Computed values

* NaMoTl2F6 [Fm-3m, no. 225]: HISS magnetization M 0.30 μB/atom
* EuZn [P4/mmm]: DFT (LDA) magnetization M 0.00 μB/atom